Simulation summary

Q: What does r2SCAN give for CoNi$_{3}$ (P4/mmm)?
A: The formation energy is 0.00 eV/atom.

Q: What does r2SCAN+rVV10 give for K$_{3}$H$_{2}$At$_{3}$ (P$\bar{1}$)?
A: The smallest hydrogen–hydrogen separation d$_{min}$ is 0.75 Å, the NN K–H separation is 2.78 Å, the NN H–At separation is 3.09 Å and the NN K–At separation is 3.55 Å.

Task: estimate the r2SCAN+rVV10 shifted to the HSE06 gap result for Na3Bi2Cl9 (P321).
Answer: refractive index for 589 nm light polarised normal to the c axis 1.89 and RI at 589 nm (along c) 1.93

Q: What does r2SCAN give for Ta10Ge6B (P-31m)?
A: The lightness in the CIE L*a*b* color space is 78, the CIE 1976 a* coordinate is -1, the yellowness (b*) is 7 and the C*$_{ab}$ is 7.

Q: What does r2SCAN give for ordered CoAs$_{0.5}$P$_{0.5}$ (Pmn2$_{1}$) (remark: metallic, and in good metals electrons carry most of the heat)?
A: The Pugh's ductility index (B/G) is 1.81, the longitudinal acoustic velocity is 6.42 km s⁻¹, the shear wave velocity is 3.62 km s⁻¹, the average sound velocity is 4.03 km s⁻¹, the Debye temperature T$_{D}$ is 520 K and the κ$_{min}$ is 1.4 W m⁻¹ K⁻¹.

Task: estimate the r2SCAN+rVV10 result for SnAs$_{2}$ (Pa$\bar{3}$).
Answer: volume-normalised absorption cross-section of a small spherical particle in water over 400–700 nm 10 μm²/μm³ and volume-normalised absorption cross-section of a small spherical particle in water over 700–1350 nm 3.8 μm²/μm³

Task: estimate the r2SCAN result for Ag$_{2}$Zn$_{2}$Al (C2/c).
Answer: number of electrons in occupied 4d states per Ag atom 9.8, occupied Ag 4d band center relative to the Fermi level -5.69 eV, number of electrons in occupied 3d states per Zn atom 10, occupied Zn 3d band center relative to the Fermi level -7.96 eV, number of electrons in occupied 3p states per Al atom 3.1 and occupied Al 3p band center relative to the Fermi level -3.80 eV

Q: What does r2SCAN give for Sr$_{6}$CuAu (P$\bar{3}$1c)?
A: The Cu quadrupolar coupling constant C$_{Q}$ (absolute value) is 1.93 MHz and the maximum copper nuclear quadrupole resonance (NQR) frequency is 0.965 MHz.

Task: estimate the r2SCAN+rVV10 result for γ-palladium chloride.
Answer: elastic constant C$_{44}$ 13.8 GPa, elastic constant C$_{55}$ 17.8 GPa, elastic constant C$_{66}$ 13.2 GPa, elastic constant C$_{15}$ -5.4 GPa, elastic constant C$_{25}$ -0.5 GPa and elastic constant C$_{35}$ -29.7 GPa

Q: What does r2SCAN give for monoclinic cadmium metasilicate?
A: The hole effective mass at 15° from [101] is 7.9 m_0, the hole effective mass at 26° from [10$\bar{1}$] is 14 m_0 and the hole effective mass along [010] is 16 m_0.

Task: estimate the r2SCAN+rVV10 result for Ca2LaCu2Ge2 (R-3m) (remark: metallic, and in good metals electrons carry most of the heat).
Answer: Pugh's ductility index (B/G) 1.78, longitudinal acoustic velocity 3.85 km s⁻¹, shear wave velocity 2.18 km s⁻¹, average sound velocity 2.43 km s⁻¹, Debye temperature T$_{D}$ 246 K and κ$_{min}$ 0.53 W m⁻¹ K⁻¹

Q: What does r2SCAN+rVV10 give for RbSrBiBr$_{6}$ (P$\bar{3}$1c)?
A: The zz component of the Rb electric-field-gradient tensor in its principal axis system is 0.50 ×10²¹ V/m², the asymmetry parameter η of the Rb EFG tensor is 0.00, the Rb quadrupolar coupling constant C$_{Q}$ (absolute value) is 1.63 MHz, the maximum rubidium nuclear quadrupole resonance (NQR) frequency is 0.813 MHz, the zz component of the Sr electric-field-gradient tensor in its principal axis system is 1.29 ×10²¹ V/m² and the asymmetry parameter η of the Sr EFG tensor is 0.00.

Q: What does r2SCAN+rVV10 give for Pt$_{3}$GaO$_{8}$ (R$\bar{3}$m)?
A: The spectral reflectance R(λ) at 450 nm is 24 %, the spectral reflectance R(λ) at 550 nm is 20 %, the spectral reflectance R(λ) at 633 nm is 18 % and the spectral reflectance R(λ) at 650 nm is 17 %.

Q: What does r2SCAN give for C$_{12}$H$_{14}$N$_{2}$O$_{4}$SZn (P$\bar{1}$)?
A: The r2SCAN-calculated gap in the absence of spin-orbit effects is 2.34 eV.

Task: estimate the r2SCAN result for NbPdGa (P6$_{3}$/mmc).
Answer: real part ε$_{1}$ of the complex permittivity for 633 nm light -0.43 and imaginary part of the relative permittivity at 633 nm 25

Task: estimate the r2SCAN result for Y8PdAg2 (C2/m).
Answer: μ_0M_s 0.047 T and spin polarization at E$_{F}$ 0.0 %

Task: estimate the r2SCAN+rVV10 result for K2BaZn2Se4 (C2/m).
Answer: avg. Bader charge (K) 0.82 e, avg. Bader charge (Ba) 1.42 e, avg. Bader charge (Zn) 0.75 e and avg. Bader charge (Se) -1.14 e

Q: What does r2SCAN give for YZr$_{2}$B$_{6}$ (P6/mmm)?
A: The Fermi-level density of states is 0.17 per eV per atom.

Task: estimate the r2SCAN result for BaYZn$_{4}$ (P6/mmm).
Answer: real part ε$_{1}$ of the complex permittivity for 633 nm light -1.5 and imaginary part of the relative permittivity at 633 nm 15

Q: What does r2SCAN+U give for CoHfF$_{6}$ (R$\bar{3}$m)?
A: The theoretical direct band gap is 4.10 eV and the theoretical E$_{g}$^SOC is 4.02 eV.

Task: estimate the r2SCAN+rVV10 result for LaPtBi (lanthanum platinum bismuthide) (P6$_{3}$mc).
Answer: number of electrons in occupied 5d states per La atom 2.1, occupied La 5d band center relative to the Fermi level -3.05 eV, number of electrons in occupied 4f states per La atom 0.2, occupied La 4f band center relative to the Fermi level -2.27 eV, number of electrons in occupied 5d states per Pt atom 9.1 and occupied Pt 5d band center relative to the Fermi level -3.49 eV

Q: What does r2SCAN+rVV10 give for CsIn2PuCl6 (P1)?
A: The formation energy is -1.84 eV/atom.

Task: estimate the r2SCAN result for BaCu$_{2}$Sn$_{2}$ (I4/mmm).
Answer: lightness in the CIE L*a*b* color space 75, CIE 1976 a* coordinate -2, yellowness (b*) -1 and C*$_{ab}$ 2

Q: What does r2SCAN give for La$_{2}$Pt$_{3}$Zn$_{6}$ (P$\bar{6}$2m)?
A: The imaginary part of the interband dielectric function at 0.5 eV is 104, the imaginary part of the interband dielectric function at 0.75 eV is 66, the imaginary part of the interband dielectric function at 1 eV is 46, the imaginary part of the interband dielectric function at 1.25 eV is 32, the imaginary part of the interband dielectric function at 1.5 eV is 29 and the imaginary part of the interband dielectric function at 2 eV is 18.

Q: What does r2SCAN give for MnCo$_{4}$Ni$_{4}$ (I4/mmm)?
A: The bulk elastic modulus is 200 GPa.

Task: estimate the r2SCAN shifted to the HSE06 gap result for CsAgIrF$_{6}$ (C2).
Answer: long-wavelength limit of the optical refractive index n$_{∞}$ 1.56, ion-clamped dielectric constant 2.44, refractive index at a wavelength of 589 nm 1.77, optical birefringence (λ → ∞) 0.120, optical anisotropy Δn (589 nm) 0.478 and energy at which direct absorption first reaches 1 per micrometre 2.17 eV

Task: estimate the r2SCAN+rVV10 result for LaYAs2 (P4/mmm).
Answer: Fermi-level density of states 0.055 per eV per atom

Task: estimate the r2SCAN result for Mg$_{2}$Cu$_{3}$Zn (R$\bar{3}$m).
Answer: lightness in the CIE L*a*b* color space 89, CIE 1976 a* coordinate -2, yellowness (b*) 12 and C*$_{ab}$ 12

Q: What does r2SCAN give for Ti3Ni2In3 (P-62m)?
A: The Ni quadrupolar coupling constant C$_{Q}$ (absolute value) is 4.73 MHz, the maximum nickel nuclear quadrupole resonance (NQR) frequency is 2.37 MHz, the zz component of the In electric-field-gradient tensor in its principal axis system is -9.06 ×10²¹ V/m², the asymmetry parameter η of the In EFG tensor is 0.41, the In quadrupolar coupling constant C$_{Q}$ (absolute value) is 169 MHz and the maximum indium nuclear quadrupole resonance (NQR) frequency is 27.8 MHz.

Q: What does r2SCAN + spin-orbit coupling give for In5Se5Cl (P21/m)?
A: The valence-band spin splitting is 0.00 meV, the spin-splitting parameter α of the valence band is 0.00 eV Å, the spin splitting Δ$_{CB}$ is 0.00 meV and the conduction-band spin-splitting coefficient α is 0.00 eV Å.

Q: What does r2SCAN give for Y$_{9}$In$_{3}$C$_{2}$ (P$\bar{3}$m1)?
A: The zz component of the C electric-field-gradient tensor in its principal axis system is 0.08 ×10²¹ V/m² and the asymmetry parameter η of the C EFG tensor is 0.00.

Task: estimate the r2SCAN+rVV10 result for BaAg$_{2}$AlSe$_{4}$ (I222).
Answer: V/N 25.4 Å³ per atom